r²SCAN+rVV10 run on Nb₃I₇Cl (No. 156) finished: electron effective mass = 5.80 mₑ